[RPBE//r2SCAN+rVV10] α-cristobalite SiO2(101) with 4.9 single silanols per nm², etch step (*O)3SiF + HF(g) + HF(g) → (*O)2SiF2 + *OH + HF(g) (HF breaking the Si-O back bond, with a second HF as the proton's relay), 1.63 nm² cell (remark: r2SCAN+rVV10 missed its lab check on barriers): activation barrier (from the adsorbed state) = 1.57 eV, transition-state energy (relative to the separated reactants) = 0.86 eV, reverse barrier (from the adsorbed products) = 0.26 eV